Computed values

Formula  Space group  Case  Method  Remark  Result
Y$_2$PtAg  P4/mmm  (110) surface plane, t$_{film}$ = 5.0 Å  SCAN+rVV10  -  vacuum work function 3.21 eV
Ba$_2$RuRhGe$_2$  P$\bar{4}$m2  -  PBEsol  -  lattice parameter a 4.293 Å
CdHgZn2S4  P-42m  neutral Hg-on-Zn antisite, 32-atom cell  DSH  -  calculated maximum gap around the Fermi energy 2.154 eV; calculated E$_{gap}$ (HOMO-LUMO) 2.154 eV
MgHg$_2$S$_3$  Cmc2$_1$  -  r2SCAN+rVV10+SOC  doubtful: it includes the strain energy of another functional's geometry  enthalpy of formation -0.74 eV atom⁻¹
Mg2LaPt2  P4/mmm  neutral Pt-on-La antisite, 30-atom cell  r2SCAN+D3(BJ)-ATM  -  density of states within about 0.4 eV of the Fermi energy 0.433 states/eV per atom
orthorhombic lanthanum copper oxide  -  Al$_{\mathrm{Cu}}$, 1/4 substitution  PBEsol  -  density of states within about 0.4 eV of the Fermi energy 0.088 states/eV per atom
Sn$_3$Si$_{11}$C$_2$  P3m1  Ge$_{\mathrm{Sn}}$ (site 1 of 3), 1/9 substitution  N12  doubtful: it includes the strain energy of another functional's geometry  substitutional energy -0.89 eV
RbSiH3  P21/m  (110) surface, 14.0 Å film  TASK  -  calculated E$_{gap}$ 3.42 eV
Sr$_2$H$_2$BrI  P4mm  Te$_{\mathrm{I}}$, 1/8 substitution  r²SCAN  -  net spin magnetic moment per cell 1 Bohr magnetons
C6NH6Br3  P21/m  -  r2SCAN+D3(BJ)  -  lattice parameter a 8.301 Å; b-axis lattice constant 6.500 Å; unit-cell edge length c 8.475 Å
Ti$_3$W$_5$  C2/m  V$_{\mathrm{W}}^{0}$ (next to 2 Ti and 12 W), 24-atom simulation cell, Ti-rich chemical potentials  r²SCAN  -  formation energy E$_f$ 4.46 eV
AlSiTe  R$\bar{3}$m  2D slab, 1-layer  r2SCAN+rVV10  -  enthalpy of formation -0.26 eV atom⁻¹